compound; case; theory; remark; surface energy [J/m²]; expt.
nickel (Ni); (001)-oriented surface, d_slab = 15.8 Å; WC; doubtful: it includes the strain energy of another functional's geometry; 2.6; Ni (Fm-3m): mean surface energy 1.81 J/m² (solid-vapor, at the melting point)